Relaxed structures from a DFT study of Ta(NtBu)(NEt2)3 adsorbed on hydroxylated rutile SnO2(110), with 4.7 terminal OH and 4.7 bridging OH per nm²

They can include metastable forms and reference structures, such as a clean host or a free molecule. Learned potentials proposed many of the starting structures, and made any amorphous part.

A slab (C16H71N4O144Sn64Ta), relaxed in r2SCAN+rVV10 with the first 120 atoms held:
300
Lattice="14.4465 0 0 -6.2327 11.8843 0 0 0 39" pbc="T T F"
H 0.838 0.036 5
H 3.671 1.522 5
H 6.503 3.007 5
H 9.336 4.493 5
H -2.278 5.978 5
H 0.554 7.464 5
H 3.387 8.949 5
H 6.22 10.435 5
O 3.061 0.913 5.441
O 5.893 2.398 5.441
O 8.726 3.884 5.441
O 11.559 5.369 5.441
O -0.056 6.855 5.441
O 2.777 8.341 5.441
O 5.61 9.826 5.441
O 8.442 11.312 5.441
H 6.735 0.909 5.69
H 9.567 2.395 5.69
H 12.4 3.88 5.69
H 0.786 5.366 5.69
H 3.618 6.851 5.69
H 6.451 8.337 5.69
H 9.283 9.822 5.69
H -2.331 11.308 5.69
O 7.166 0.102 6.104
O 9.998 1.588 6.104
O 12.831 3.073 6.104
O 1.217 4.559 6.104
O 4.049 6.045 6.104
O 6.882 7.53 6.104
O 9.714 9.016 6.104
O -1.9 10.501 6.104
O 12.438 0.378 7.237
O 0.824 1.863 7.237
O 3.657 3.349 7.237
O 6.489 4.834 7.237
O 9.322 6.32 7.237
O -2.292 7.805 7.237
O 0.54 9.291 7.237
O 3.373 10.776 7.237
Sn 2.862 1.425 7.388
Sn 5.695 2.911 7.388
Sn 8.527 4.396 7.388
Sn 11.36 5.882 7.388
Sn -0.254 7.367 7.388
Sn 2.579 8.853 7.388
Sn 5.411 10.338 7.388
Sn -6.203 11.824 7.388
Sn 8.659 0.7 7.462
Sn 11.492 2.186 7.462
Sn -0.122 3.671 7.462
Sn 2.71 5.157 7.462
Sn 5.543 6.643 7.462
Sn 8.376 8.128 7.462
Sn -3.239 9.614 7.462
Sn -0.406 11.099 7.462
O 4.888 1.021 7.633
O 7.72 2.507 7.633
O 10.553 3.992 7.633
O -1.061 5.478 7.633
O 1.771 6.963 7.633
O 4.604 8.449 7.633
O 7.436 9.934 7.633
O -4.178 11.42 7.633
O 10.134 1.334 8.742
O 12.967 2.819 8.742
O 1.353 4.305 8.742
O 4.185 5.79 8.742
O 7.018 7.276 8.742
O -4.596 8.761 8.742
O -1.764 10.247 8.742
O 1.069 11.732 8.742
O -0.041 0.077 9.446
O 2.792 1.563 9.446
O 5.624 3.049 9.446
O 8.457 4.534 9.446
O -3.157 6.02 9.446
O -0.325 7.505 9.446
O 2.508 8.991 9.446
O 5.34 10.476 9.446
O 5.207 0.401 10.71
Sn 1.419 0.737 10.744
O 8.039 1.887 10.71
Sn 4.252 2.223 10.744
O 10.872 3.372 10.71
Sn 7.084 3.708 10.744
O -0.742 4.858 10.71
Sn 9.917 5.194 10.744
O 2.09 6.343 10.71
Sn -1.697 6.679 10.744
O 4.923 7.829 10.71
Sn 1.135 8.165 10.744
O 7.755 9.314 10.71
Sn 3.968 9.65 10.744
O -3.859 10.8 10.71
Sn 6.8 11.136 10.744
Sn 10.062 1.473 10.799
Sn -1.552 2.958 10.799
Sn 1.28 4.444 10.799
Sn 4.113 5.929 10.799
Sn 6.946 7.415 10.799
Sn -4.668 8.9 10.799
Sn -1.836 10.386 10.799
Sn 0.997 11.871 10.799
O 12.08 1.068 10.854
O 0.466 2.554 10.854
O 3.299 4.039 10.854
O 6.131 5.525 10.854
O 8.964 7.01 10.854
O -2.65 8.496 10.854
O 0.182 9.981 10.854
O 3.015 11.467 10.854
O 2.861 1.431 12.051
O 5.694 2.916 12.051
O 8.526 4.402 12.051
O -3.088 5.887 12.051
O -0.255 7.373 12.051
O 2.577 8.858 12.051
O 5.41 10.344 12.051
O -6.204 11.829 12.051
O 7.192 0.064 12.847
O 10.023 1.548 12.848
O 12.852 3.033 12.846
O 1.241 4.521 12.845
O 4.072 6.007 12.846
O 6.903 7.492 12.845
O -4.709 8.978 12.844
O -1.875 10.464 12.844
O 12.417 0.425 14.044
O 0.805 1.911 14.041
O 3.636 3.396 14.043
O 6.467 4.882 14.04
O 9.3 6.368 14.04
O -2.312 7.854 14.04
O 0.52 9.338 14.043
O 3.351 10.822 14.044
Sn -0.011 0.022 14.095
Sn 2.822 1.506 14.097
Sn 5.655 2.992 14.097
Sn -0.15 3.727 14.15
Sn 8.486 4.477 14.095
Sn -3.128 5.963 14.096
Sn -0.295 7.449 14.098
Sn 8.347 8.183 14.15
Sn 2.537 8.933 14.098
Sn -3.266 9.67 14.148
Sn 5.37 10.42 14.096
Sn 8.634 0.757 14.158
O 4.845 1.092 14.188
Sn 11.462 2.241 14.16
O 7.677 2.577 14.189
O 10.509 4.064 14.184
Sn 2.683 5.212 14.153
O -1.104 5.549 14.188
Sn 5.515 6.698 14.152
O 1.728 7.035 14.19
O 4.56 8.519 14.19
O 7.393 10.005 14.188
Sn -0.431 11.156 14.151
O -4.22 11.491 14.185
O -1.513 2.894 15.449
O 9.809 8.84 15.444
O -1.803 10.325 15.446
O 10.092 1.408 15.46
O 1.311 4.386 15.451
O 4.143 5.87 15.453
O 6.975 7.356 15.451
O 1.027 11.811 15.455
O 8.408 4.619 16.148
O -0.082 0.16 16.152
O 2.749 1.646 16.154
O 5.585 3.127 16.154
O -3.199 6.107 16.15
O -0.364 7.587 16.157
O 2.464 9.072 16.158
O 5.3 10.552 16.152
O 10.833 3.444 17.213
O -3.908 10.868 17.246
O 5.16 0.465 17.263
O 8 1.951 17.272
O -0.782 4.927 17.263
O 2.048 6.412 17.272
O 4.881 7.893 17.267
O 7.717 9.379 17.267
Sn 1.392 0.793 17.433
Sn 4.225 2.275 17.433
Sn 7.062 3.758 17.434
Sn 9.892 5.243 17.425
Sn -1.724 6.732 17.434
Sn 1.107 8.219 17.44
Sn 3.944 9.702 17.431
Sn 6.778 11.188 17.427
Sn 7.19 0.064 17.512
Sn 10.021 1.557 17.53
Sn 12.849 3.037 17.504
Sn 1.239 4.521 17.509
Sn 4.073 6.005 17.509
Sn 6.908 7.488 17.508
Sn -4.707 8.976 17.499
Sn -1.88 10.463 17.499
O 12.061 1.107 17.663
O 0.443 2.599 17.666
O 3.278 4.084 17.664
O 6.11 5.566 17.671
O 8.945 7.055 17.66
O -2.671 8.539 17.65
O 0.159 10.028 17.678
O 2.999 11.512 17.674
O 2.885 1.387 18.794
O 5.719 2.864 18.79
O 8.559 4.357 18.779
O -3.062 5.841 18.788
O -0.232 7.332 18.797
O 2.606 8.815 18.798
O 5.457 10.279 18.781
O -6.178 11.786 18.792
H 3.31 0.569 19.197
H 6.149 2.037 19.183
H 9.015 3.543 19.189
H -2.625 5.027 19.192
H 0.198 6.525 19.211
H 3.038 8.004 19.203
H 5.888 9.467 19.193
H -5.745 10.981 19.203
O 6.958 0.604 19.447
O 9.9 2.201 19.436
O -1.827 3.542 19.449
O -2.148 10.942 19.448
O 1.044 5.03 19.46
O 3.879 6.519 19.463
O 6.705 7.994 19.462
O -4.881 9.495 19.453
H 11.914 2.985 19.818
H -2.829 10.355 19.816
H 0.438 4.419 19.902
H 3.266 5.912 19.902
H 6.078 7.394 19.892
H 8.975 8.879 19.909
H 0.17 11.864 19.935
H 9.611 1.602 20.179
H 3.945 11.194 20.253
H 6.226 4.902 20.558
H 2.28 11.096 20.788
H 7.579 2.92 21.011
H 11.633 0.866 21.097
C 3.304 11.219 21.141
H 8.479 4.353 21.448
H -0.87 9.94 21.362
H 4.729 0.195 21.524
H 5.629 1.695 21.491
H 3.516 9.103 21.525
C 6.344 4.582 21.595
H 0.842 9.578 21.592
C 7.611 3.747 21.74
N 9.654 0.668 21.753
H 10.766 3.145 21.835
H 5.457 4.011 21.877
C 11.056 1.005 22.025
C 3.682 10.05 22.047
C -0.115 9.687 22.108
C 5.304 0.885 22.154
H 6.386 5.476 22.22
H 4.732 10.084 22.343
C 11.222 2.429 22.524
H -0.38 8.717 22.535
H 12.28 2.677 22.627
N 6.488 0.2 22.681
H 11.489 0.319 22.766
H 3.536 1.957 22.791
H 3.076 10.045 22.959
Ta 8.158 1.222 23.056
N 7.813 3.166 23.069
C 4.407 1.472 23.238
H 8.73 5.845 23.166
C -0.025 10.747 23.203
H 10.749 2.555 23.502
H 4.958 2.213 23.821
H -0.957 10.755 23.784
H 4.045 0.702 23.922
H 9.897 4.763 23.934
H 0.77 10.481 23.905
C 8.904 5.205 24.033
C 7.838 4.123 24.169
H 6.853 4.6 24.268
N 8.713 0.816 24.696
H 8.899 5.843 24.919
H 4.543 11.03 25.029
H 8.004 3.552 25.082
H 11.307 0.796 25.388
H 2.282 10.234 25.79
C 4.482 11.841 25.758
C 9.253 0.382 25.95
C 2.207 11.079 26.478
H 9.753 2.394 26.58
H 1.155 11.354 26.57
H 4.916 11.496 26.7
C 9.183 1.54 26.952
H 8.147 1.853 27.095
H 2.573 10.758 27.457
H 9.594 1.244 27.92

A slab (C16H71N4O144Sn64Ta), relaxed in r2SCAN+rVV10 with the first 120 atoms held:
300
Lattice="14.4465 0 0 -6.2327 11.8843 0 0 0 39" pbc="T T F"
H 0.838 0.036 5
H 3.671 1.522 5
H 6.503 3.007 5
H 9.336 4.493 5
H -2.278 5.978 5
H 0.554 7.464 5
H 3.387 8.949 5
H 6.22 10.435 5
O 3.061 0.913 5.441
O 5.893 2.398 5.441
O 8.726 3.884 5.441
O 11.559 5.369 5.441
O -0.056 6.855 5.441
O 2.777 8.341 5.441
O 5.61 9.826 5.441
O 8.442 11.312 5.441
H 6.735 0.909 5.69
H 9.567 2.395 5.69
H 12.4 3.88 5.69
H 0.786 5.366 5.69
H 3.618 6.851 5.69
H 6.451 8.337 5.69
H 9.283 9.822 5.69
H -2.331 11.308 5.69
O 7.166 0.102 6.104
O 9.998 1.588 6.104
O 12.831 3.073 6.104
O 1.217 4.559 6.104
O 4.049 6.045 6.104
O 6.882 7.53 6.104
O 9.714 9.016 6.104
O -1.9 10.501 6.104
O 12.438 0.378 7.237
O 0.824 1.863 7.237
O 3.657 3.349 7.237
O 6.489 4.834 7.237
O 9.322 6.32 7.237
O -2.292 7.805 7.237
O 0.54 9.291 7.237
O 3.373 10.776 7.237
Sn 2.862 1.425 7.388
Sn 5.695 2.911 7.388
Sn 8.527 4.396 7.388
Sn 11.36 5.882 7.388
Sn -0.254 7.367 7.388
Sn 2.579 8.853 7.388
Sn 5.411 10.338 7.388
Sn -6.203 11.824 7.388
Sn 8.659 0.7 7.462
Sn 11.492 2.186 7.462
Sn -0.122 3.671 7.462
Sn 2.71 5.157 7.462
Sn 5.543 6.643 7.462
Sn 8.376 8.128 7.462
Sn -3.239 9.614 7.462
Sn -0.406 11.099 7.462
O 4.888 1.021 7.633
O 7.72 2.507 7.633
O 10.553 3.992 7.633
O -1.061 5.478 7.633
O 1.771 6.963 7.633
O 4.604 8.449 7.633
O 7.436 9.934 7.633
O -4.178 11.42 7.633
O 10.134 1.334 8.742
O 12.967 2.819 8.742
O 1.353 4.305 8.742
O 4.185 5.79 8.742
O 7.018 7.276 8.742
O -4.596 8.761 8.742
O -1.764 10.247 8.742
O 1.069 11.732 8.742
O -0.041 0.077 9.446
O 2.792 1.563 9.446
O 5.624 3.049 9.446
O 8.457 4.534 9.446
O -3.157 6.02 9.446
O -0.325 7.505 9.446
O 2.508 8.991 9.446
O 5.34 10.476 9.446
O 5.207 0.401 10.71
Sn 1.419 0.737 10.744
O 8.039 1.887 10.71
Sn 4.252 2.223 10.744
O 10.872 3.372 10.71
Sn 7.084 3.708 10.744
O -0.742 4.858 10.71
Sn 9.917 5.194 10.744
O 2.09 6.343 10.71
Sn -1.697 6.679 10.744
O 4.923 7.829 10.71
Sn 1.135 8.165 10.744
O 7.755 9.314 10.71
Sn 3.968 9.65 10.744
O -3.859 10.8 10.71
Sn 6.8 11.136 10.744
Sn 10.062 1.473 10.799
Sn -1.552 2.958 10.799
Sn 1.28 4.444 10.799
Sn 4.113 5.929 10.799
Sn 6.946 7.415 10.799
Sn -4.668 8.9 10.799
Sn -1.836 10.386 10.799
Sn 0.997 11.871 10.799
O 12.08 1.068 10.854
O 0.466 2.554 10.854
O 3.299 4.039 10.854
O 6.131 5.525 10.854
O 8.964 7.01 10.854
O -2.65 8.496 10.854
O 0.182 9.981 10.854
O 3.015 11.467 10.854
O 2.861 1.431 12.051
O 5.694 2.916 12.051
O 8.526 4.402 12.051
O -3.088 5.887 12.051
O -0.255 7.373 12.051
O 2.577 8.858 12.051
O 5.41 10.344 12.051
O -6.204 11.829 12.051
O 7.191 0.064 12.847
O 10.02 1.549 12.847
O -1.591 3.036 12.845
O 1.239 4.521 12.845
O 4.074 6.008 12.846
O 6.903 7.492 12.846
O -4.707 8.978 12.846
O -1.878 10.462 12.847
O 12.417 0.425 14.041
O 0.803 1.911 14.047
O 3.636 3.397 14.04
O 6.469 4.883 14.047
O 9.3 6.368 14.04
O -2.313 7.854 14.048
O 0.519 9.338 14.042
O 3.352 10.825 14.048
Sn -0.012 0.021 14.096
Sn 2.822 1.507 14.095
Sn 11.464 2.242 14.148
Sn 5.653 2.992 14.096
Sn 8.487 4.478 14.096
Sn 2.683 5.213 14.149
Sn -3.129 5.964 14.098
Sn -0.295 7.449 14.096
Sn 8.347 8.184 14.149
Sn 2.537 8.934 14.097
Sn 5.37 10.42 14.097
Sn -0.433 11.155 14.149
Sn 8.631 0.758 14.157
O 4.845 1.092 14.19
O 7.676 2.579 14.188
Sn -0.149 3.728 14.153
O 10.51 4.064 14.188
O -1.105 5.55 14.19
Sn 5.516 6.699 14.155
O 1.728 7.035 14.19
O 4.559 8.521 14.193
Sn -3.266 9.671 14.157
O 7.393 10.005 14.189
O -4.222 11.492 14.189
O 12.923 2.898 15.448
O 1.315 4.387 15.45
O 9.805 8.838 15.449
O 10.098 1.415 15.452
O 4.142 5.871 15.452
O 6.976 7.361 15.454
O -1.802 10.332 15.456
O 1.024 11.807 15.452
O 14.356 0.158 16.154
O 2.757 1.639 16.151
O 5.575 3.129 16.153
O 8.42 4.621 16.153
O 11.243 6.1 16.157
O -0.366 7.594 16.156
O 2.462 9.071 16.157
O 5.303 10.556 16.157
O 7.993 1.956 17.225
O -0.784 4.931 17.246
O -3.91 10.866 17.241
O 5.171 0.469 17.299
O 10.836 3.444 17.279
O 2.049 6.412 17.273
O 4.878 7.896 17.268
O 7.711 9.384 17.282
Sn 1.391 0.79 17.424
Sn 4.222 2.275 17.435
Sn 7.06 3.762 17.422
Sn 9.89 5.248 17.443
Sn -1.724 6.733 17.431
Sn 1.106 8.219 17.436
Sn 3.942 9.702 17.43
Sn 6.771 11.194 17.44
Sn 7.194 0.067 17.508
Sn 10.017 1.553 17.509
Sn -1.589 3.038 17.501
Sn 1.239 4.522 17.506
Sn 4.074 6.004 17.507
Sn 6.905 7.492 17.512
Sn -4.709 8.979 17.503
Sn -1.88 10.464 17.513
O 0.448 2.598 17.643
O 12.057 1.118 17.68
O 3.277 4.084 17.671
O 6.11 5.569 17.659
O 8.943 7.058 17.673
O -2.672 8.539 17.653
O 0.163 10.032 17.696
O 2.997 11.506 17.653
O 2.877 1.387 18.788
O 5.72 2.88 18.783
O 8.546 4.356 18.791
O -3.061 5.852 18.799
O -0.23 7.327 18.795
O 2.605 8.807 18.796
O 5.432 10.3 18.799
O -6.179 11.794 18.796
H 3.299 0.568 19.196
H 6.157 2.085 19.212
H 8.979 3.535 19.191
H -2.624 5.051 19.215
H 0.202 6.514 19.2
H 3.04 8 19.206
H 5.866 9.488 19.201
H -5.748 10.989 19.208
O 7.101 0.668 19.44
O 9.777 2.071 19.444
O -1.71 3.589 19.446
O 1.022 5.02 19.458
O 3.883 6.51 19.465
O 6.684 7.992 19.465
O -4.883 9.498 19.458
O -2.176 10.948 19.453
H -2.856 10.359 19.817
H 9.105 1.51 19.864
H 0.36 4.432 19.852
H 3.265 5.904 19.899
H 6.047 7.391 19.878
H 8.976 8.88 19.915
H 12.221 2.96 19.968
H 6.786 0.005 20.068
H 2.479 10.668 20.509
H 0.756 9.31 20.913
H 4.905 1.058 20.955
H 6.203 3.678 21.027
H 10.369 3.867 21.114
H 11.509 1.535 21.18
H 4.215 2.676 21.152
H 4.499 9.438 21.244
H -0.506 10.517 21.192
H 3.628 11.703 21.334
C 2.926 10.883 21.489
C 4.406 1.728 21.657
C 0.115 9.759 21.676
H 3.439 1.287 21.91
H 7.71 3.973 21.878
C 3.69 9.645 21.948
C 6.654 3.742 22.024
H 11.726 4.538 22.047
H 3.056 8.756 21.986
H -0.556 8.976 22.038
H 12.854 2.253 22.114
C 10.753 4.045 22.12
C 11.867 1.786 22.183
H 6.136 5.818 22.277
N 1.908 11.353 22.429
H 10.063 4.715 22.637
H 11.969 0.852 22.74
N 6.589 2.446 22.697
C 5.981 4.87 22.797
C 0.93 10.34 22.824
C 5.245 1.916 22.913
N 9.577 2.083 22.908
C 10.864 2.716 22.88
H 4.902 4.721 22.886
H 4.129 9.797 22.936
Ta 8.053 1.264 23.323
H 5.34 0.942 23.419
H 1.435 9.524 23.362
H 4.699 2.555 23.623
H 0.249 10.788 23.561
H 6.398 4.956 23.803
C 11.335 2.993 24.314
H 12.297 3.514 24.313
H 4.083 11.803 24.603
H 10.602 3.612 24.835
H 11.449 2.058 24.864
H 3.017 10.523 25.194
N 7.903 1.037 25.326
H 6.004 1.903 25.42
C 3.609 11.388 25.498
H 7.652 3.717 25.917
C 6.855 1.716 26.08
C 8.971 0.541 26.185
H 4.401 11.052 26.169
H 9.606 1.366 26.539
C 7.292 3.043 26.697
H 6.493 1.045 26.874
H 8.517 0.094 27.082
H 6.454 3.521 27.209
H 8.093 2.904 27.424

A slab (C16H71N4O144Sn64Ta), relaxed in r2SCAN+rVV10 with the first 120 atoms held:
300
Lattice="14.4465 0 0 -6.2327 11.8843 0 0 0 39" pbc="T T F"
H 0.838 0.036 5
H 3.671 1.522 5
H 6.503 3.007 5
H 9.336 4.493 5
H -2.278 5.978 5
H 0.554 7.464 5
H 3.387 8.949 5
H 6.22 10.435 5
O 3.061 0.913 5.441
O 5.893 2.398 5.441
O 8.726 3.884 5.441
O 11.559 5.369 5.441
O -0.056 6.855 5.441
O 2.777 8.341 5.441
O 5.61 9.826 5.441
O 8.442 11.312 5.441
H 6.735 0.909 5.69
H 9.567 2.395 5.69
H 12.4 3.88 5.69
H 0.786 5.366 5.69
H 3.618 6.851 5.69
H 6.451 8.337 5.69
H 9.283 9.822 5.69
H -2.331 11.308 5.69
O 7.166 0.102 6.104
O 9.998 1.588 6.104
O 12.831 3.073 6.104
O 1.217 4.559 6.104
O 4.049 6.045 6.104
O 6.882 7.53 6.104
O 9.714 9.016 6.104
O -1.9 10.501 6.104
O 12.438 0.378 7.237
O 0.824 1.863 7.237
O 3.657 3.349 7.237
O 6.489 4.834 7.237
O 9.322 6.32 7.237
O -2.292 7.805 7.237
O 0.54 9.291 7.237
O 3.373 10.776 7.237
Sn 2.862 1.425 7.388
Sn 5.695 2.911 7.388
Sn 8.527 4.396 7.388
Sn 11.36 5.882 7.388
Sn -0.254 7.367 7.388
Sn 2.579 8.853 7.388
Sn 5.411 10.338 7.388
Sn -6.203 11.824 7.388
Sn 8.659 0.7 7.462
Sn 11.492 2.186 7.462
Sn -0.122 3.671 7.462
Sn 2.71 5.157 7.462
Sn 5.543 6.643 7.462
Sn 8.376 8.128 7.462
Sn -3.239 9.614 7.462
Sn -0.406 11.099 7.462
O 4.888 1.021 7.633
O 7.72 2.507 7.633
O 10.553 3.992 7.633
O -1.061 5.478 7.633
O 1.771 6.963 7.633
O 4.604 8.449 7.633
O 7.436 9.934 7.633
O -4.178 11.42 7.633
O 10.134 1.334 8.742
O 12.967 2.819 8.742
O 1.353 4.305 8.742
O 4.185 5.79 8.742
O 7.018 7.276 8.742
O -4.596 8.761 8.742
O -1.764 10.247 8.742
O 1.069 11.732 8.742
O -0.041 0.077 9.446
O 2.792 1.563 9.446
O 5.624 3.049 9.446
O 8.457 4.534 9.446
O -3.157 6.02 9.446
O -0.325 7.505 9.446
O 2.508 8.991 9.446
O 5.34 10.476 9.446
O 5.207 0.401 10.71
Sn 1.419 0.737 10.744
O 8.039 1.887 10.71
Sn 4.252 2.223 10.744
O 10.872 3.372 10.71
Sn 7.084 3.708 10.744
O -0.742 4.858 10.71
Sn 9.917 5.194 10.744
O 2.09 6.343 10.71
Sn -1.697 6.679 10.744
O 4.923 7.829 10.71
Sn 1.135 8.165 10.744
O 7.755 9.314 10.71
Sn 3.968 9.65 10.744
O -3.859 10.8 10.71
Sn 6.8 11.136 10.744
Sn 10.062 1.473 10.799
Sn -1.552 2.958 10.799
Sn 1.28 4.444 10.799
Sn 4.113 5.929 10.799
Sn 6.946 7.415 10.799
Sn -4.668 8.9 10.799
Sn -1.836 10.386 10.799
Sn 0.997 11.871 10.799
O 12.08 1.068 10.854
O 0.466 2.554 10.854
O 3.299 4.039 10.854
O 6.131 5.525 10.854
O 8.964 7.01 10.854
O -2.65 8.496 10.854
O 0.182 9.981 10.854
O 3.015 11.467 10.854
O 2.861 1.431 12.051
O 5.694 2.916 12.051
O 8.526 4.402 12.051
O -3.088 5.887 12.051
O -0.255 7.373 12.051
O 2.577 8.858 12.051
O 5.41 10.344 12.051
O -6.204 11.829 12.051
O 7.188 0.065 12.846
O 10.019 1.551 12.845
O -1.593 3.036 12.843
O 1.241 4.522 12.844
O 4.075 6.007 12.847
O 6.906 7.491 12.848
O 9.736 8.976 12.846
O -1.876 10.464 12.845
O 12.416 0.427 14.039
O 0.804 1.912 14.039
O 3.636 3.397 14.043
O 6.467 4.881 14.044
O 9.3 6.367 14.044
O -2.312 7.854 14.04
O 0.52 9.339 14.043
O 3.35 10.825 14.039
Sn -0.012 0.022 14.095
Sn 2.821 1.507 14.098
Sn 11.463 2.242 14.15
Sn 5.653 2.992 14.098
Sn -0.15 3.728 14.148
Sn 8.486 4.478 14.096
Sn -3.128 5.965 14.095
Sn -0.295 7.449 14.096
Sn 2.538 8.935 14.097
Sn -3.267 9.67 14.149
Sn 5.369 10.42 14.095
Sn 8.63 0.756 14.152
O 4.844 1.093 14.19
O 7.676 2.578 14.19
O 10.509 4.064 14.189
Sn 2.685 5.215 14.15
O -1.105 5.55 14.185
Sn 5.518 6.7 14.158
O 1.728 7.035 14.188
Sn 8.345 8.184 14.161
O 4.56 8.52 14.189
O 7.392 10.007 14.184
Sn -0.434 11.155 14.153
O -4.221 11.492 14.188
O 12.925 2.899 15.444
O 1.313 4.384 15.446
O -4.63 8.837 15.449
O 10.091 1.415 15.451
O 4.143 5.87 15.455
O 6.975 7.351 15.46
O -1.806 10.329 15.451
O 1.027 11.813 15.453
O -0.083 0.166 16.149
O 5.291 10.563 16.148
O 2.751 1.647 16.157
O 5.579 3.132 16.158
O 8.415 4.612 16.152
O -3.199 6.103 16.152
O -0.369 7.59 16.154
O 2.468 9.071 16.154
O -0.792 4.927 17.247
O 7.716 9.387 17.212
O 5.163 0.472 17.271
O 7.996 1.953 17.267
O 10.832 3.438 17.267
O 2.042 6.409 17.261
O 4.883 7.895 17.273
O -3.899 10.871 17.262
Sn 1.391 0.791 17.434
Sn 4.222 2.279 17.439
Sn 7.059 3.762 17.431
Sn 9.893 5.247 17.427
Sn -1.726 6.736 17.433
Sn 1.108 8.219 17.432
Sn 3.944 9.702 17.434
Sn 6.775 11.187 17.424
Sn 7.188 0.065 17.509
Sn 10.024 1.547 17.508
Sn -1.591 3.035 17.499
Sn 1.236 4.522 17.498
Sn 4.073 6.008 17.511
Sn 6.904 7.501 17.532
Sn 9.732 8.98 17.504
Sn -1.878 10.465 17.508
O 12.061 1.114 17.66
O 0.445 2.599 17.65
O 3.275 4.087 17.676
O 6.114 5.572 17.674
O 8.944 7.05 17.663
O -2.674 8.543 17.666
O 0.161 10.027 17.664
O 2.993 11.51 17.671
O 2.883 1.391 18.797
O 5.721 2.875 18.798
O 8.572 4.339 18.781
O -3.063 5.846 18.792
O -0.232 7.331 18.794
O 2.601 8.807 18.789
O 5.443 10.301 18.778
O -6.179 11.785 18.788
H 3.314 0.585 19.21
H 6.153 2.063 19.203
H 9.003 3.528 19.194
H -2.63 5.04 19.203
H 0.193 6.514 19.197
H 3.031 7.98 19.181
H 5.9 9.488 19.188
H -5.743 10.971 19.192
O 0.971 5.001 19.448
O 3.833 6.547 19.446
O 6.785 8.147 19.437
O -4.945 9.486 19.449
O 6.994 0.579 19.462
O 9.822 2.054 19.462
O -1.767 3.554 19.453
O -2.072 10.974 19.46
H 0.293 4.414 19.817
H 8.794 8.928 19.816
H 9.194 1.455 19.893
H 12.088 2.939 19.908
H 3.269 5.925 19.927
H -2.679 10.364 19.903
H 0.148 11.857 19.902
H 6.497 7.555 20.187
H 7.056 5.286 20.25
H 3.11 10.872 20.532
H 5.388 5.182 20.778
H 4.46 8.891 21
C 6.411 5.303 21.136
H 8.52 6.797 21.151
H 2.237 4.008 21.392
H 5.357 10.325 21.442
H 6.624 3.187 21.503
H 1.602 6.154 21.52
H 2.506 7.65 21.474
H 3.948 3.654 21.64
C 3.221 10.554 21.57
C 4.486 9.719 21.727
N 6.522 6.634 21.757
H 7.654 9.101 21.812
H 2.331 9.983 21.847
C 6.787 4.129 22.035
C 2.987 3.766 22.147
C 2.175 6.851 22.146
C 7.919 6.963 22.06
H 3.258 11.449 22.195
H 7.835 4.162 22.335
C 8.086 8.397 22.53
H 2.722 2.8 22.584
N 3.353 6.17 22.691
H 9.143 8.639 22.655
H 8.324 6.291 22.829
H 0.404 7.936 22.753
H 6.178 4.116 22.943
Ta 5.022 7.195 23.054
N 4.677 9.141 23.058
C 3.066 4.84 23.229
C 1.27 7.456 23.214
H 5.594 11.819 23.159
H 7.59 8.551 23.492
H 2.127 4.857 23.799
H 1.819 8.205 23.79
H 3.854 4.585 23.943
H 0.902 6.697 23.906
H 6.755 10.74 23.939
C 5.761 11.181 24.029
C 4.694 10.099 24.158
H 3.708 10.575 24.251
N 5.569 6.806 24.699
H 5.748 11.821 24.913
H 4.855 9.528 25.073
H 7.418 4.933 25.184
H 5.827 4.288 25.616
H 8.001 7.329 25.715
C 6.611 4.986 25.917
C 6.055 6.413 25.988
C 7.17 7.374 26.422
H 6.796 8.4 26.446
H 4.097 5.8 26.682
H 7 4.671 26.888
C 4.901 6.469 26.996
H 4.498 7.481 27.051
H 7.544 7.117 27.416
H 5.236 6.171 27.992
